First-principles data

r2SCAN+rVV10//rev-vdW-DF2 gives the surface reaction Nb(N(CH3)2)3(ads) → Nb(N(CH3)2)2(ads) + N(CH3)2(ads) on NbSi2(10-12) with Si termination (remark: the same calculation in rev-vdW-DF2 missed its lab check; the surface itself rearranges; the barrier may be too low, as DFT didn't follow the whole path) an activation barrier from the adsorbed reactant of 0.99 eV.
RPBE//rev-vdW-DF2 gives *CH3NH2 → *CH3NH + *H on C54-TiSi2(111) (Si-terminated) an activation barrier from the adsorbed reactant of 0.95 eV and an energy of the transition state relative to the gas-phase reactant of 0.73 eV.
RPBE//rev-vdW-DF2 gives SiI2N(CH3)2(a) → SiIN(CH3)2(a) + I(a) on the Si-terminated (112) face of the tetragonal polymorph of WSi2 an activation barrier from the adsorbed reactant of 0.05 eV.
RPBE//rev-vdW-DF2 gives the Mo(OH)F4* fragmentation step giving MoF4* + OH* on an Mo(110) slab an activation barrier from the adsorbed reactant of 0.09 eV.
r2SCAN+rVV10//rev-vdW-DF2 predicts that Al(CH3CH(CH2)CH3)(Me-amd)* → Al(CH3CH(CH2)CH3)* + Me-amd* on the Al/Sc-terminated Al3Sc(111) surface (Me-amd: N,N'-dimethylacetamidinate) (remark: the same calculation in rev-vdW-DF2 missed its lab check; DFT didn't follow the whole path) has an activation barrier from the adsorbed reactant of 0.43 eV.
RPBE//rev-vdW-DF2 gives the surface reaction SiH2SiH2(ads) → 2 SiH2(ads) on Ru/Si-terminated RuSi(110) (CsCl structure) (remark: a bond is so stretched that an adsorbate may be little more than its pieces) an activation barrier from the adsorbed reactant of 0.88 eV.
RPBE//rev-vdW-DF2 predicts that the elementary step CHC* + * → CH* + C* on Ni(111) has an activation barrier from the adsorbed reactant of 1.35 eV.
r2SCAN+rVV10//rev-vdW-DF2 gives *SiCl2 → *SiCl + *Cl on Mo3Si(110) (Si-terminated) (remark: the same calculation in rev-vdW-DF2 missed its lab check) an activation barrier from the adsorbed reactant of 0.46 eV and an energy of the transition state relative to the gas-phase reactant of -2.21 eV.
optB88-vdW//rev-vdW-DF2 predicts that the reaction Al(N(CH3)2)(Cp)* → Al(Cp)* + N(CH3)2* on Al-terminated θ-CuAl2(001) (remark: the same calculation in rev-vdW-DF2 missed its lab check) has an activation barrier from the adsorbed reactant of 0.95 eV.
RPBE//rev-vdW-DF2 predicts that CHOH* → CH* + OH* on Si-terminated PtSi(011) (lattice parameters b < a < c) has an activation barrier from the adsorbed reactant of 0.88 eV.
r2SCAN+rVV10//rev-vdW-DF2 predicts that the elementary step *CO2 → *CO + *O on tetragonal-phase MoSi2(110) with mixed Mo/Si termination (remark: the same calculation in rev-vdW-DF2 missed its lab check) has an activation barrier from the adsorbed reactant of 0.36 eV and an energy of the transition state relative to the gas-phase reactant of -0.76 eV.
rev-vdW-DF2 predicts that the reaction Ru(dmbd)(CO)2* → Ru(dmbd)(CO)* + CO* on Al-terminated RuAl(100) (dmbd: 2,3-dimethylbutadiene) (remark: this method missed its lab check) has an activation barrier from the adsorbed reactant of 0.49 eV.
optB88-vdW//rev-vdW-DF2 predicts that the RuO(CH2CHCHCH2)* fragmentation step giving RuO* + CH2CHCHCH2* on an Ru(0001) slab (remark: the same calculation in rev-vdW-DF2 missed its lab check) has an activation barrier from the adsorbed reactant of 0.70 eV.
rev-vdW-DF2 predicts that the reaction Ni(acac)2* → Ni(acac)* + acac* on Al/Ni-terminated NiAl(110) precovered with 1.8 acac per nm² (1.64 nm² cell, acac: acetylacetonate) (remark: this method missed its lab check on clean surfaces' barriers; DFT didn't follow the whole path) has an activation barrier from the adsorbed reactant of 0.47 eV and an energy of the transition state relative to the gas-phase reactant of -1.14 eV.
rev-vdW-DF2 predicts that the loss of one H atom from adsorbed CH2C(O)CHC(CH2)O to the Rh(111) surface, leaving CH2C(O)CHC(CH)O* and H*, at an oxygen precoverage of 6.0 atoms per nm² (lateral cell area: 1.01 nm²) (remark: this method missed its lab check on clean surfaces' barriers) has an activation barrier from the adsorbed reactant of 1.30 eV, a reverse activation barrier from the separately adsorbed products of 0.31 eV and an energy of the transition state less that on the clean surface, both relative to the gas of 0.98 eV.
rev-vdW-DF2 gives *CH2N → *CH2 + *N on CoSi2(111) (Si-terminated) (remark: this method missed its lab check) an activation barrier from the adsorbed reactant of 1.87 eV.
r2SCAN+rVV10//rev-vdW-DF2 gives the reaction Ti(N(CH3)2)2Cl2* → Ti(CH3NCH2)(N(CH3)2)Cl2* + H* on N/Ti-terminated TiN(100) (remark: the same calculation in rev-vdW-DF2 missed its lab check; the barrier may be too low, as DFT didn't follow the whole path) an activation barrier from the adsorbed reactant of 1.84 eV and an energy of the transition state relative to the gas-phase reactant of -2.09 eV.
RPBE//rev-vdW-DF2 predicts that *CH3CH(CH3)OH → *CH3CH(CH3)O + *H on Al3Ti(110) (Al-terminated) has an activation barrier from the adsorbed reactant of 0.70 eV and an energy of the transition state relative to the gas-phase reactant of 0.47 eV.
rev-vdW-DF2 gives the reaction BOCH(CH2N(CH3)2)(CH3)* → dmap* + B* on Cu(111) (dmap: 1-dimethylamino-2-propoxide) (remark: this method missed its lab check) an activation barrier from the adsorbed reactant of 2.73 eV.
RPBE//rev-vdW-DF2 gives the reaction CH3C(CH2)(CH3)NH2* → CH3C(CH)(CH3)NH2* + H* on Ir(111) an activation barrier from the adsorbed reactant of 0.46 eV.
rev-vdW-DF2 gives the reaction Ir(Me-amd)(CO)* → Ir(Me-amd)* + CO* on Si-terminated IrSi(011) (axes b < a < c) (Me-amd: N,N'-dimethylacetamidinate) (remark: this method missed its lab check) an activation barrier from the adsorbed reactant of 1.25 eV.
optB88-vdW//rev-vdW-DF2 predicts that the loss of one CH3CH(CH2)CH3 ligand from Al(CH3CH(CH2)CH3)2(acac)* to form Al(CH3CH(CH2)CH3)(acac)* and CH3CH(CH2)CH3* on the Al/Ir termination of IrAl(110) (acac: acetylacetonate) (remark: the same calculation in rev-vdW-DF2 missed its lab check; DFT didn't follow the whole path) has an activation barrier from the adsorbed reactant of 0.47 eV and an energy of the transition state relative to the gas-phase reactant of -1.51 eV.
r2SCAN+rVV10//rev-vdW-DF2 predicts that the reaction Rh(acac)* → Rh(CH3C(O)CC(CH3)O)* + H* on Al/Rh-terminated RhAl(110) (acac: acetylacetonate) (remark: the same calculation in rev-vdW-DF2 missed its lab check) has an activation barrier from the adsorbed reactant of 0.75 eV.
r2SCAN+rVV10//rev-vdW-DF2 predicts that the reaction SiF4* → SiF3* + F* on Si-terminated NiSi2(111) (remark: the same calculation in rev-vdW-DF2 missed its lab check) has an activation barrier from the adsorbed reactant of 1.08 eV and an energy of the transition state relative to the gas-phase reactant of 0.84 eV.
rev-vdW-DF2 gives the reaction SiCl2* → SiCl* + Cl* on W(110) (remark: this method missed its lab check; further bonds break past the saddle) an activation barrier from the adsorbed reactant of 0.04 eV and an energy of the transition state relative to the gas-phase reactant of -3.05 eV.
RPBE//rev-vdW-DF2 gives Ta(NH2)Cl4* → TaCl4* + NH2* on TaN(10-11) (ε phase, N-term.) (remark: a bond is so stretched that an adsorbate may be little more than its pieces) an activation barrier from the adsorbed reactant of 0.12 eV.
r2SCAN+rVV10//rev-vdW-DF2 gives dissociation of cyclic CH(SiI2)CHCHCHCH* into (Cp)* + SiI2* on Si-terminated TaSi2(10-12) (remark: the same calculation in rev-vdW-DF2 missed its lab check) an activation barrier from the adsorbed reactant of 1.12 eV.
rev-vdW-DF2 predicts that the reaction Al(iPr-amd)* → Al* + iPr-amd* on Co(0001) (iPr-amd: N,N'-diisopropylacetamidinate) (remark: this method missed its lab check; DFT didn't follow the whole path) has an activation barrier from the adsorbed reactant of 1.47 eV.
r2SCAN+rVV10//rev-vdW-DF2 predicts that SiH2CH3(a) → CH3(a) + SiH2(a) at the Si-terminated Mo5Si3(110) surface (remark: the same calculation in rev-vdW-DF2 missed its lab check) has an activation barrier from the adsorbed reactant of 1.84 eV.
RPBE//rev-vdW-DF2 gives the reaction Al(CH3)2Cl* → Al(CH3)2* + Cl* on Al-terminated Al3Ta(110) (remark: the saddle is mainly another motion than the bond's breaking) an activation barrier from the adsorbed reactant of 0.52 eV and an energy of the transition state relative to the gas-phase reactant of -0.11 eV.
r2SCAN+rVV10//rev-vdW-DF2 predicts that CH3OH(ads) → CH3(ads) + OH(ads) on mixed-terminated (Al/Co) CoAl(110) (remark: the same calculation in rev-vdW-DF2 missed its lab check; the energy of spin polarization is rev-vdW-DF2's; the program warned about an electronic state; the slab's lower magnetic state isn't used) has an activation barrier from the adsorbed reactant of 1.24 eV and an energy of the transition state relative to the gas-phase reactant of 0.60 eV.